DFT results

thermal ALD of Ir on Ir(111) from Ir(EtCp)(cod), then N2O, doses: 10 Pa for 2 s then 100 Pa for 10 s, with 5 s purges, cod: 1,5-cyclooctadiene by a mean-field microkinetic model on optB88-vdW//rev-vdW-DF2 (worse than guessing on published processes) (remark: this model missed its lab check; the model has no sink for the precursor's carbon, so any that stays limits growth; self-limited growth, with solid C favoured) → net Ir atom uptake per ALD cycle at 300 °C 0.43 atoms/nm²
two-step thermal ALD of IrSi on the Si termination of IrSi(011) (axis convention b < a < c) with the Ir(CH2CHCH2)3 half-cycle followed by the SiH2I2 half-cycle, doses: 10 Pa for 2 s then 100 Pa for 10 s, with 5 s purges by a mean-field microkinetic model on r²SCAN+rVV10//rev-vdW-DF2 (worse than guessing on published processes) (remark: this model missed its lab check; growth from the precursor alone may be false; the model has no sink for the precursor's carbon, so any that stays limits growth; some by-products' volatility is assumed; no growth of IrSi, with solid SiC favoured; that may be false, as this functional puts deposition too far uphill) → net Ir atom uptake per ALD cycle at 200 °C 0.00 atoms/nm², net Si atom uptake per ALD cycle at 200 °C 0.00 atoms/nm²